compound, space group, system, functional, remark, theoretical band gap E_g [eV], lab value
(10-10) hexagonal InZnCa surface, No. 189, 18.8 Å film, GGA-PBEsol, -, 0.0, -
(001) B20 nickel monosilicide surface, No. 198, 6.7 Å film, r²SCAN, -, 0.0, "bulk NiSi (Pnma): band gap 0 eV (metallic, no gap)"
tetragonal MoNb, No. 129, -, rVV10, -, 0.0, -
orthorhombic GaAu4Hf, No. 65, -, HSE, -, 0.0, -
monoclinic Lu2YFr3S6, No. 12, -, HSE, -, 3.0, -
orthorhombic In4S2SeTe3, No. 44, -, HSE, -, 0.0, -
BiAuTe, -, "(001) slab, about 10 Å thick (on the ordered crystal's own axes), with In for the outermost Bi", HISS, doubtful: so small a gap may close between the k-points, 0.0, -
AuAl, P63/mcm, "(0001) surface, 7.1 Å film", vdW-DF2, -, 0.0, "bulk AuAl (monoclinic B31, P21/m): band gap 0 eV (metallic, no gap)"